Simulation summary

Compound & Space group & System & Functional & Remark & Result \\
\hline
HF$_{2}$⁻-induced splitting of the Si–N bond of the water-solvated silicon nitride cluster Si(NH$_{2}$)$_{3}$-NHSi(NH$_{2}$)$_{3}$ & - & associative pathway, 3 additional explicit waters, etchant concentration 1 mol/L & B3LYP-D4/C-PCM & this method missed its lab check; probably overstates the barrier, as another protonated group would leave first; ωB97M-V's Si-N barriers are far below those from measured etch rates & increase in Gibbs energy at 25 °C across the pair of points setting the barrier in ωB97M-V 50.5 kJ mol⁻¹ \\
Si(OEt)4 adsorbed on bare Ge(100), with buckled dimers (p(2×2)) & - & coverage 0.78 per nm², intact & HSE06-D3//r2SCAN+rVV10 & the same calculation in r2SCAN+rVV10 missed its lab check & ΔE$_{ads}$ (negative means binding) -1.45 eV \\
amorphous Si4O5N2 & - & reaction Si-N + HF → Si-F + H-N of one molecule with one Si-N bond, at one 1.73 Å bond picked as typical, with the attacked Si bonded to 2 O and 2 N, and the leaving N to 3 Si at angles of 107° and 129° to the bond, in the product & r2SCAN+rVV10 & a learned potential made the glass; the attacked bond doesn't fully break & internuclear distance r between the attacked silicon and the leaving nitrogen 1.90 Å; separation between the Si under attack and the incoming molecule's F 1.69 Å; distance between the attacking molecule's fluorine and the transferring hydrogen 2.04 Å; interatomic distance between the departing N and the migrating H 1.05 Å \\
(100) crystal plane of beta-phase ZrF$_{4}$, as a surface & - & reaction Zr(C2H5)3* + F* + Zn(C2H5)2(g) → Zr(C2H5)4* + ZnF(C2H5)(g) at a top Zr atom (originally bonded to 6 F), periodic surface cell, 1.54 nm² in area & rev-vdW-DF2//r2SCAN+rVV10 & not checked against measurements & energy change on ligand uptake 2.53 eV \\
L12 Al3Zr & Pm-3m & averaged over orientations, single crystal with fully diffuse surfaces & r2SCAN + spin-orbit coupling + a Boltzmann size-effect model & not checked against measurements; its bulk resistivity comes from a calculation that missed its lab check & resistivity at 295 K for a film thickness of 5 nm 19.0 micro-ohm cm; resistivity at 295 K for a film thickness of 10 nm 14.5 micro-ohm cm; resistivity at 295 K for a film thickness of 20 nm 12.1 micro-ohm cm; resistivity at 295 K for a film thickness of 50 nm 10.7 micro-ohm cm \\
the gas-phase ion-pair formation e⁻ + AlMeCl2 → AlMeCl⁺ + Cl⁻ + e⁻ & - & - & CCSD(T)//ωB97X-D3(BJ) & not checked against measurements & thermochemical threshold E$_{th}$(0 K) 8.54 eV \\
wurtzite BeO with Zn on 4.17% of the cation sites & - & stress-free, one quasi-random Be46Zn2O48 cell & r2SCAN+rVV10 & not checked against measurements & longitudinal bulk acoustic wave velocity along the c axis, open circuit 12.19 km s⁻¹ \\
orthorhombic Hf$_{0.5}$Zr$_{0.5}$O$_{2}$(100)/amorphous SiO$_{2}$ stack & - & Hf atom (bonded to 6 O at 2.05 to 2.28 Å and 1 Si at 2.99 Å; 2.0 Å from the defect's centre; 1.4 Å into the orthorhombic Hf0.5Zr0.5O2 from the interface) at an O vacancy (charge 0; 0.3 Å into the orthorhombic Hf0.5Zr0.5O2 from the interface) in a stack & HSE & one small model of the interface; the alloy is an ordered stand-in & Hf IAO charge (ground state) 1.43 e \\